Compound & Space group & Case & Method & Result \\
\hline
MnFe3Co3 & #160 & - & DFT (PBEsol) & a 2.442 angstrom; lattice constant c 42.08 angstrom; mass per unit volume 9.149 g/cm3; avg. NN distance r_NN 2.430 angstrom; shortest nearest-neighbor distance 2.400 angstrom \\
Rh2Ge & - & film, in (100) orientation,, roughly 11 Å in thickness, outermost Rh sites occupied by Co & optB86b-vdW & vacuum work function 4.58 eV \\
(11-20) MoMnGaC surface & #164 & 7.4 Å slab & DFT (PBEsol) & vacuum work function 4.16 eV \\
CaNi2Ga2 & #139 & neutral V_Ca center, 25-atom cell, chemical potentials of the pure elements & DFT (PBEsol) & E_f 3.54 eV \\